DFT results

Within ωB97X-D3(BJ), gaseous GaMe2(OSiMe3)⁻ (doublet, anion of: dimethyl(trimethylsiloxo)gallium) is found to have a Hirshfeld spin population on the trimethylsiloxo ligand of 0.09.